formula, symmetry, system, functional, remark, electronic density of states near the Fermi level (within about 0.4 eV) [states/eV per atom]
RuPt4Al2, I4mm, -, GGA-PBEsol, -, 0.791
Pt2B, "P6_3/mmc, #194", "In_Pt center, substituted fraction x = 1/16", optPBE-vdW, -, 0.409
Cu6InO8Cl, Fm-3m, -, vdW-DF2, -, 0.477
Sc3Au2Cu, "P-3m1, #164", -, rSCAN, -, 0.706
CaYRh4Ge4, "Cmmm, #65", "Ir_Rh center, substituted fraction x = 1/12", LDA, -, 0.447
TaIr3, R-3m, "Nb substituting for Ta (site 1 of 2), 1 in 12", r2SCAN+SOC, -, 0.382
Ru4Zn2GaGe, "P4/mmm, #123", "Si_Ge center, substituted fraction x = 1/4", HSE06, -, 0.829
Hf3Zr2CN4, "I4/mmm, #139", "Ta_Zr center, substituted fraction x = 1/10", optPBE-vdW, doubtful, 0.277